Formula; Space group; Method; Mean distance from Al to its 4 nearest neighbours [Å]
Al3InGa6P10; P1; HSE06; 2.370
Ca2Ni4AlGa3; C222; PBEsol; 2.413